{"compound": "Nb2 Ta1 W3(110) surface", "space_group": "P4/mmm, No. 123", "system": "9.1 Å thick film", "method": "vdW-DF-cx", "remark": "doubtful: it includes the strain energy of another functional's geometry", "surface energy [J/m2]": 3.22}
{"compound": "Ti5Nb2", "space_group": "C2/c", "system": "(001) surface, 13.4 Å film", "method": "PBEsol", "surface energy [J/m2]": 2.24}
{"compound": "RbNbCl6", "space_group": "R-3m", "system": "(11-20) surface, 19.2 Å film", "method": "PET-OMAD-S (machine-learned potential)", "surface energy [J/m2]": 0.02}
{"compound": "Co2V2O7", "space_group": "C2/m", "system": "(110) surface, 9.8 Å film", "method": "HSE06", "surface energy [J/m2]": 0.33}
{"compound": "Cu3SbTe4", "space_group": "Pmn21", "system": "(010) surface, 14.6 Å film", "method": "LDA", "remark": "doubtful: it includes the strain energy of another functional's geometry", "surface energy [J/m2]": 0.37}
{"compound": "Ruddlesden-Popper Sr3Fe2O6(101) surface", "system": "11.2 Å thick film", "method": "r2SCAN", "remark": "not the ground state", "surface energy [J/m2]": 0.87}
{"compound": "Fe3 Si4(010) surface", "space_group": "C2/m, No. 12", "system": "3.6 Å thick film", "method": "r2SCAN+rVV10", "surface energy [J/m2]": 1.92}
{"compound": "H1 I1 O1 Sr1(11-20) surface", "space_group": "P63mc, No. 186", "system": "8.4 Å thick film", "method": "r2SCAN+D4", "surface energy [J/m2]": 0.38}
{"compound": "Rh3 Sb1 Zn2(11-20) surface", "space_group": "P-3m1, No. 164", "system": "8.7 Å thick film", "method": "HSE06", "remark": "doubtful: it includes the strain energy of another functional's geometry", "surface energy [J/m2]": 1.31}
{"compound": "InGeTe3", "space_group": "P21/m", "system": "(010) surface, 4.2 Å film", "method": "PET-OMAD-S (machine-learned potential)", "surface energy [J/m2]": 0.21}
{"compound": "Nb4 Ru5 Zn1(110) surface", "space_group": "P4/mmm, No. 123", "system": "8.9 Å thick film", "method": "vdW-DF2", "remark": "doubtful: it includes the strain energy of another functional's geometry", "surface energy [J/m2]": 1.45}
{"compound": "AuCu2", "space_group": "I4/mmm", "system": "(110) surface, 6.5 Å film", "method": "N12", "remark": "doubtful: it includes the strain energy of another functional's geometry", "surface energy [J/m2]": 1.15}